Computed values

4H-SiC, substitutional W on the Si site, 4H, Si(k) site, neutral charge state, 2 unpaired electrons, direction-averaged / HSE06 (partly with r2SCAN force constants) + T-matrix and Boltzmann transport (remark: the same calculation in r2SCAN missed its lab check; leaves out scattering by the defect's spin or reorientation; from a small supercell, whose images affect the defect strongly) / threshold defect concentration (lowering the lattice thermal conductivity at 300 K by 10%): 9.3e+17 cm⁻³ / threshold defect concentration (lowering the lattice thermal conductivity at 300 K by 50%): 2.8e+19 cm⁻³